HISS gives trivalent Si center back-bonded to two Si atoms and one O atom near the Si(001)/HfO2 interface (0.4 Å into the Si from interface 1, the upper (001) face of Si against HfO2, total charge 0, reaction: Si• + NH3 → Si-NH2 + H) (remark: one path at one site in one model; the bonds that change differ from those named; the released atom ends up bonded, not free; not checked against measurements) a ΔE_TS vs. DB⁰ + NH3(g) of 0.94 eV.